Y3C2 (P-3m1, no. 164) by r2SCAN => λ⟨ω²⟩ (r2SCAN, with any SOC correction) 190 meV², logarithmically averaged phonon energy ħω_log 23.7 meV
β-gallium sesquiselenide (Cc, no. 9), temperature: 300 by HSE06 => phonon thermal conductivity along c at room temperature from Boltzmann transport calculations with the HSE06 hybrid functional 6.03 W m⁻¹ K⁻¹; vs measured: Ga2Se3 (α, F-43m): thermal conductivity = 0.51 W/(m K) (300 K)
Bi2Si3O9 (P63/m) by r2SCAN+rVV10 => E_form -2.49 eV per atom
Cu3Au7 (C2/m, no. 12) by Meep, on r2SCAN => extinction ratio of the wire-grid polarizer at 193 nm 16.9 dB, wire grid polariser transmission at 193 nm 26 %
RaSr3Ti4O12 (I4mm, no. 107) by r2SCANh => magnetization M 0.00 μB per atom
Sr3Ga2As4 (C2/c, no. 15) by r2SCAN => E_form -1.06 eV per atom
dinickel germanide (Pnma, no. 62) by r2SCAN => average volume per atom 11.6 A^3/atom
NaCd2InS4 (Pmn21), wavelength: 213, thickness: 1000, diameter: 30, bias: 2, gap: HSE06, bands: semilocal by a photodiode's simulation (drift-diffusion, with HSE06's gap and AMSET on r2SCAN's bands) => quantum efficiency η at λ = 213 nm 100 %, saturation photocurrent per unit area 1096.8 A/cm²
Li3BiS3 (P-31m, no. 162) by r2SCAN => rigidity modulus 27 GPa, Young's modulus 68 GPa
Ti3Ta2C4 (C2/m, no. 12) by r2SCAN => calculated bandgap energy 0.00 eV
Ca3Pd2 (I4/mmm, no. 139) by r2SCAN+rVV10, from the Fermi surface => directionally averaged Drude plasma energy 3.93 eV
Na2CaP4O12 (P4/nbm) by PBE0 => magnetization M 0.00 μB per atom
MoSn2 (P6222), (10-11) surface by r2SCAN+rVV10 => surface energy γ 1.37 J/m^2
Cs3FeBr5 (I4/mcm, no. 140) by r2SCAN => rigidity modulus 7 GPa, Young's modulus 17 GPa
Hf3As2 (Pnma) by r2SCAN => density ρ 11.75 g/cm^3, energy above the lowest-energy combination of other phases -13 meV atom⁻¹, cohesive energy 5.99 eV per atom, electronic density of states at the Fermi level N(E_F) 0.40 per eV per atom
BaCu3As2 (C2/m) by r2SCAN => rigidity modulus 30 GPa, Young's modulus 78 GPa
hafnium indium carbide MAX phase (P63/mmc, no. 194) by r2SCAN+rVV10 => calculated bandgap energy 0.00 eV; vs measured: band gap = 0 eV (211 MAX phase, a metal, no gap)
BiCuTe2 (Pnma) by HSE06 => calculated lowest direct bandgap 1.09 eV
LiNiMnO4 (Imma, no. 74) by r2SCAN => E_form -1.81 eV per atom
SnVO4(021) surface (Cmmm, no. 65) by r2SCAN => vacuum work function 4.81 eV
Zr4PbC3 (R-3m, no. 166) by r2SCAN => E_form -0.90 eV per atom
VNiAs (Pnma) by r2SCAN => highest magnetic moment on any atom 1.80 μB, μ_0M 0.00 T, magnitude of the spin polarisation of the Fermi-level density of states 0.00 %, ferromagnetic stabilization energy relative to the lowest competing magnetic order -71 meV per magnetic atom
Ca2AlO3Br (P4/nmm, no. 129) by r2SCAN => compression modulus 46 GPa
Hf2ON (R-3m, no. 166), element: N, hole: whole by r2SCAN, with a whole hole => N K-edge E_0 (first inflection, FCH) 398.7 eV, N K-edge first-peak energy with a full core hole 400.33 eV, X-ray absorption cross section at the first maximum of the nitrogen K edge in the full-core-hole approximation 1.988 Mb, energy of the strongest N K-edge peak (full core hole) 400.3 eV